compound & space group & system & theory & remark & lower limit of the stable charge states [e] \\
\hline
MgZn7Se8 & F-43m & Ag on Mg's site, an ordered alloy & HSE06 & a lower state may be missing; a further charge may be stable & -1 \\
monoclinic As2Se3 & P21/c & interstitial Ni & HSE06 & a lower state may be missing; a charge may not be stable; a further charge may be stable; this method missed its lab check & -2 \\
Si$_{2}$CN$_{4}$ & No. 41 & La at the C position & r2SCAN with HSE06 band edges & a further charge may be stable; the carriers may be the host's own; a charge may not be stable; this method missed its lab check & -2 \\
α-quartz GeO$_{2}$ & No. 152 & Pd at the Ge position & r2SCAN with HSE06 band edges & a charge may not be stable; a further charge may be stable & -4 \\
orthorhombic Sb$_{2}$S$_{3}$ & - & Sn at the S position, on the 4c site with 3 Sb neighbours at a mean 2.75 Å & DD-RSH-CAM & a further charge may be stable & -2 \\
ferroelectric LiNbO$_{3}$ & - & Ag in an interstitial position & DD-RSH-CAM & a further charge may be stable; a lower state may be missing; the guest may have taken a host atom's site; this method missed its lab check & -1 \\
CdTe & - & Rh at the Cd position & r2SCAN+rVV10 with HSE06 band edges & - & -1 \\
2H-MoSe2 & P63/mmc & Au on Mo's site & HSE06 & a charge may not be stable; a further charge may be stable & -1 \\
cubic La$_{2}$O$_{3}$ & No. 206 & B at the O position & r2SCAN with HSE06 band edges & a charge may not be stable & -3 \\
luzonite Ga$_{0.75}$Al$_{0.25}$As & No. 215 & B in an interstitial position, an ordered alloy & DD-RSH-CAM & a lower state may be missing; a further charge may be stable; this method missed its lab check & -1 \\
YAG (Y3Al5O12) & Ia-3d & Cr on Al's site, on the 16a site with 6 O neighbours at a mean 1.92 Å & r2SCAN with HSE06 band edges & the carriers may be the host's own; a charge may not be stable; this method missed its lab check & -1 \\
Pb$_{2}$ZrTiO$_{6}$ & No. 160 & Rh at the Ti position & r2SCAN with HSE06 band edges & the carriers may be the host's own; a charge may not be stable; a further charge may be stable & -3 \\
orthorhombic perovskite PbZrO$_{3}$ & No. 55 & Mo at the Zr position & r2SCAN with HSE06 band edges & a charge may not be stable; a further charge may be stable & -4 \\
GaAlSb2 & P-4m2 & Cl on Sb's site, an ordered alloy & HSE06 & a charge may not be stable; a further charge may be stable & -1 \\
Al7BN8 & Cm & Pb on Al's site, an ordered alloy, on the 4b site with 4 N neighbours at a mean 1.90 Å & HSE06 & a charge may not be stable; the carriers may be the host's own; a further charge may be stable; this method missed its lab check & -3 \\
fluorite CaF$_{2}$ & - & Zr at the Ca position & DD-RSH-CAM & a further charge may be stable & -2 \\
Ta$_{3}$N$_{5}$ & No. 63 & Pt in an interstitial position & HSE06 & a lower state may be missing; a further charge may be stable; this method missed its lab check & 0.00 \\
zinc-blende GaSb & F-43m & Ir on Ga's site & HSE06 & - & -1 \\
HfZrO4 & Cmmm & Mn on Zr's site & r2SCAN with HSE06 band edges & a further charge may be stable; this method missed its lab check & -2 \\
MgAl$_{2}$O$_{4}$ spinel & No. 227 & Y at the Mg position & DD-RSH-CAM & a lower state may be missing; a further charge may be stable; this method missed its lab check & -1 \\
ordered AlSb$_{0.75}$As$_{0.25}$ & No. 215 & Zn in an interstitial position, an ordered alloy & r2SCAN+rVV10 with HSE06 band edges & a further charge may be stable; a lower state may be missing & 0.00 \\
rhombohedral YOF & R-3m & Nb on Y's site & DD-RSH-CAM & a further charge may be stable; the carriers may be the host's own; a charge may not be stable & -4 \\
ordered In$_{0.25}$Al$_{0.75}$As & No. 215 & P at the Al position, an ordered alloy & r2SCAN with HSE06 band edges & a charge may not be stable & -2 \\
rutile MgF$_{2}$ & No. 136 & Au in an interstitial position & HSE06 & a further charge may be stable; a lower state may be missing; this method missed its lab check & -1 \\